* tantalum oxide Ta2O5 [Cmmm, orthorhombic], ε_biax = +2% in the (100) plane, all other strains zero: PBEsol calculated band gap E_g 2.06 eV [experiment: unstrained Ta2O5 (phase not stated): band gap 4.0 eV]
* ordered W0.5Mo0.5Se2, 2D sheet, uniaxial ε = +1.5% along the shortest lattice translation: HSE06 ionization energy 5.64 eV
* palladium ruthenium silicide PdRuSi2 [P21/m, monoclinic], biaxial ε_∥ = +2%, (001) plane: PBE strain energy per atom 9.993 meV atom⁻¹, half-trace of the in-plane stress tensor (compression negative) 5.554 GPa
* W2Co2CuAl3 intermetallic [Pmmm, orthorhombic]: PET-OMat-S (machine-learned potential) (remark: doubtful: it relaxed to a cell whose proportions differ from the given one's by over 8%; without LO-TO splitting) highest optical phonon frequency at Γ 371 1/cm
* Fe3Al intermetallic [Fm-3m, cubic]: WC DOS near E_F (about ±0.2 eV) 0.891 states/eV per atom, average band velocity magnitude at E_F 2.492 10⁵ m/s, spin polarization ratio near the Fermi energy -43.52 %, maximum local spin moment 2.359 μ_B [experiment: ordered moment 2.16 μB (DO3, for Fe, 298 K, Fe_II site (8 Fe neighbours), spin moment, neutron diffraction)]
* Ge5Sn [P3m1]: r²SCAN ρ 5.365 g/cm^3, nearest-neighbor distance averaged over all atoms 2.487 Å, a 4.126 Å, cell length c 10.12 Å, mean bond length between the Sn site and its 4 nearest neighbours 2.595 Å
* NaZn3Al intermetallic [P6/mmm, hexagonal]: PBE mean atomic volume 18.3 Å^3/atom
* niobium oxide Nb2O5 [Pbam, orthorhombic], +0.5% uniaxial deformation along [010]: r²SCAN (remark: doubtful: two programs disagree under PBEsol) lattice constant b 12.43 Å